- C14H18Br2At2N2 (P-1), at 4.5 GPa: HSE (remark: doubtful: the cell isn't fully relaxed) average volume per atom 10 A^3/atom
- tetragonal CdSn2S3 (cadmium tin sulfide) (I4/mmm), I4mm order: r2SCAN+rVV10 average volume per atom 23 A^3/atom
- trigonal Ba2GeTe3 (P-3m1), on the lattice of Ba2SnTe3: GGA-PBEsol G_Hill 18.39 GPa, Young's modulus (Voigt–Reuss–Hill average) 45.62 GPa, elastic stiffness constant C11 50.77 GPa, elastic stiffness constant C12 12.47 GPa, elastic stiffness constant C13 22.11 GPa
- monoclinic ordered Hf0.5Zr0.5I2Cl (C2), -1% biaxial strain in the (001) plane: OFR2 (remark: doubtful) average DOS within approximately ±0.2 eV of the Fermi level 0.428 states/eV per atom
- tetragonal HfTi2Zn3 intermetallic (P4/mmm): PET-OMat-S (machine-learned potential) elastic stiffness constant C44 87.37 GPa, ν_VRH 0.311
- AgPO3 (R-3): LDA G_Hill 61.12 GPa, Young's modulus (Voigt–Reuss–Hill average) 164.1 GPa, elastic stiffness constant C11 369.2 GPa, elastic stiffness constant C12 141.1 GPa, elastic stiffness constant C13 83.43 GPa
- rhombohedral BaHgZn2 intermetallic (R3m), on the lattice of BaMgZn2: LDA average DOS within approximately ±0.2 eV of the Fermi level 0.775 states/eV per atom, average Fermi velocity 4.603 10⁵ m/s
- tetragonal Ce3ZnN (cerium zinc nitride) (P4/mmm): GGA-PBEsol (remark: without LO-TO splitting) highest phonon wavenumber at q = 0 (without LO–TO splitting) 432 1/cm